First-principles data

formula & space group & case & functional & result \\
\hline
AuBiSr & P6̄m2 & (112̄0) surface, 11.9 Å thick film & DFT-HSE06 & DOS within ~0.2 eV of EF 0.199 states/eV per atom \\
In5Al2Sb7 & P1 & neutral Sb vacancy (site 5 of 7), 42-atom cell & DFT-r2SCAN & avg. 1NN radial relaxation around the defect (+ outward, − inward) -0.478 Å; largest atomic shift in the host crystal 0.581 Å \\
In₂PPt₈ & P4/mmm & neutral In antisite on the Pt site (site 3 of 3), supercell of 33 atoms & DFT-r2SCAN & DOS within ~0.4 eV of EF 0.285 states/eV per atom \\
Ga₂Mg₂S₅ & P3̄m1 & neutral H at an interstitial site, 36-atom cell, μi = μi(pure element) & MACE-MPA-0+D3(BJ) (machine-learned potential) & formation energy E_f 0.30 eV \\